Simulation summary

According to r2SCAN, Y2CuHfO6 (space group P21/m, No. 11) has a maximum magnetic moment on an individual atom of 0.56 Bohr magnetons, a saturation magnetic polarisation Js of 0.00 T and an energy of the lowest non-ferromagnetic order relative to the ferromagnetic state of -108 meV per magnetic atom.